First-principles data

[PBEsol on rescaled r2SCAN geometries] palladium silicide (P6̄2m, hexagonal), neutral Va_{Pd} defect, the lowest of the inequivalent Pd sites, removed Pd referred to the pure element (remark: not checked against measurements): E_form = 1.72 eV
[r2SCAN+rVV10] tetragonal (P42/nmc) phase of ZrO₂ doped with Nd on 12.5% of cation sites, with 3.12% of the O sites vacant for charge compensation, stress-free, one quasi-random Zr28Nd4O62 cell: Nd effective coordination number = 7.7, mean bond length around Nd = 2.400 angstrom, Zr effective coordination number = 6.8, mean bond length around Zr = 2.160 angstrom, O effective coordination number = 3.5, mean bond length around O = 2.178 angstrom
[r2SCAN+rVV10] amorphous phase of Si₄O₅N₂, one NH3 molecule, at one cell's lowest site, centred 2.41 Å from the nearest atom of the undisturbed glass, closest contact H to O 1.53 Å (remark: not checked against measurements; a learned potential made the glass; bonds of the glass change): energy of solution from the gas phase (negative if energetically favourable) = -1.21 eV, zero-point vibrational energy (ZPVE) correction to the solution energy = 0.16 eV
[transition-state theory on optB88-vdW//r2SCAN+rVV10] a-WO₃ with 4.1 OH/nm² (W native oxide model), reaction Hf(MeCp)2Me(OMe) → Hf(MeCp)2(OMe)* + Me* (Hf(MeCp)2Me(OMe) = methoxo(methyl)bis(methylcyclopentadienyl)hafnium), 1.46 nm² cell, gas at 10 Pa (remark: r2SCAN+rVV10 missed its lab check on sticking probabilities; a lower path may exist; one patch of a glass that a learned potential made; with estimated vibrations): log10 of the net rate per site in s⁻¹ at 150 °C, ignoring competing reactions = -3.6, log10 of the net rate per site in s⁻¹ at 250 °C, ignoring competing reactions = -3.6, log10 of the net rate per site in s⁻¹ at 350 °C, ignoring competing reactions = -3.7, log10 of the net rate per site in s⁻¹ at 450 °C, ignoring competing reactions = -4.1